Computed values

LiBeAsO4 [I-4] / DFT-r2SCAN / ρ_calc: 3.47 g/cm³ / ΔE vs. competing phases: -32 meV per atom / cohesive energy: 4.92 eV per atom
CoRh2Se4 [C2/m] / DFT-r2SCAN / ρ_calc: 7.41 g/cm³ / ΔE vs. competing phases: 34 meV per atom / cohesive energy: 4.11 eV per atom / electronic DOS g(E_F): 0.02 per eV per atom
(01-15)-oriented Fe6Co surface [No. 166] / DFT-r2SCAN / work function: 3.83 eV
(101)-oriented tetragonal tungsten disilicide surface [No. 139] / DFT-r2SCAN / surface energy per unit area: 2.27 J/m2
Rb2MnF5 [P4/mmm] / the RPA on the spins' coupling (on r2SCAN+U's orbitals) / E_AFM − E_FM (RPA): -31 meV per magnetic atom / RPA superexchange coupling across one anion: -15.6 meV
(100)-oriented perovskite RbUO3 surface / DFT-r2SCAN / surface energy per unit area: 0.86 J/m2
PtGeSe [No. 29] / DFT-HSE06 / computed min. direct gap: 1.54 eV / ρ_calc: 10.48 g/cm³ / ΔE vs. competing phases: -172 meV per atom; vs experiment: density = 10.52 g/cm³ (orthorhombic, X-ray density)
V3GaC2 [No. 194] / DFT-r2SCAN / shear modulus: 151 GPa / E: 368 GPa
BaSrFe4O7 [No. 9] / derived from the RPA on the spins' coupling (on r2SCAN+U's orbitals) / energy gain of the best antiparallel spin arrangement over parallel alignment in the random phase approximation: 124 meV per magnetic atom
Ba2NiZn [No. 38], double counting: fixed, bands: pbesol, kelvin: 600 / PBEsol+DMFT at 600 K with a fixed double counting, paramagnetic / DMFT-calculated electronic gap of the paramagnet: 0.0 eV / m*/m_band (DMFT): 1.10 / DMFT electronic specific heat coefficient per formula unit: 7.0 mJ/(mol K²) / largest PM-state long-lived site magnetic moment along one axis calculated with DMFT: 0.00 μ_B / maximum instantaneous local moment along a single axis (DMFT): 0.85 μ_B
BaSc2O4 [No. 15] / diffusion Monte Carlo on cohesion (with LDA's fixed nodes, against r2SCAN) / DMC correction to E_coh: -0.12 eV per atom
NbZn2Ga [No. 123] / DFT-r2SCAN / formation energy per atom: -0.31 eV per atom
AlAsO4 (aluminum arsenate) [No. 82] / diffusion Monte Carlo on cohesion (with LDA's fixed nodes) / atomisation energy per atom calculated with diffusion QMC: 5.18 eV per atom
anti-Ruddlesden-Popper Sr4Sb2O [No. 139] / the RPA on formation and cohesion (on r2SCAN's orbitals) / formation energy E_f at the RPA level: -1.81 eV per atom / E_coh (RPA): 3.81 eV per atom
(112)-oriented Mn2CoSi surface [No. 119] / DFT-r2SCAN / work function: 4.53 eV
(111)-oriented elpasolite cesium sodium yttrium chloride surface / r2SCAN+rVV10 / surface energy per unit area: 0.32 J/m2
(201)-oriented Ti2Si surface [No. 140] / DFT-r2SCAN / work function: 3.66 eV
Mg3Al [P63/mmc] / DFT-r2SCAN / formation energy per atom: 0.01 eV per atom
Ag3Hg2In3Te8 [P-4] / DFT-HSE06 / computed min. direct gap: 0.69 eV / computed SOC-corrected band gap: 0.44 eV
ordered W0.25Mo0.75Se2 [No. 187] / r2SCAN+rVV10 / bulk modulus: 51 GPa
ScRh2Si2 [No. 139] / DFT-r2SCAN / total magnetic moment per atom: 0.00 μB per atom
Ba3AlS4Cl [No. 62] / DFT-HSE06 / computed min. direct gap: 4.35 eV
SrCu3Ga2 [No. 65] / the RPA on formation and cohesion (on r2SCAN's orbitals) / formation energy E_f at the RPA level: -0.24 eV per atom / E_coh (RPA): 3.03 eV per atom
(111)-oriented CoGa3 surface [No. 136], nonmagnetic calculation / DFT-r2SCAN / work function: 4.30 eV
Cr5Ga [P-3m1] / DFT-r2SCAN / ρ_calc: 6.89 g/cm³ / ΔE vs. competing phases: 13 meV per atom / cohesive energy: 3.42 eV per atom / electronic DOS g(E_F): 0.03 per eV per atom
orthorhombic perovskite calcium ruthenium trioxide / r2SCAN+DMFT at 600 K / share of the density of states projected onto magnetic ions at the poorer edge of that gap: 0.00 %
ZrTaN [P4/nmm], (001) surface / DFT-r2SCAN / work function: 2.88 eV
Ag2BeSnTe4 [No. 82] / HSEsol / mean atomic volume: 29.2 Å³ per atom
(001)-oriented Cr2Th3N6 surface [No. 139] / DFT-r2SCAN / surface energy per unit area: 1.73 J/m2
ordered Mg0.8Hg0.2O [No. 12] / DFT-r2SCAN / total magnetic moment per atom: 0.00 μB per atom
triclinic Mn4Al11, nonmagnetic calculation / DFT-r2SCAN / ρ_calc: 4.19 g/cm³ / cohesive energy: 3.66 eV per atom / electronic DOS g(E_F): 0.427 per eV per atom
NaB3S5 [No. 33] / r2SCAN+rVV10 / mean atomic volume: 18.7 Å³ per atom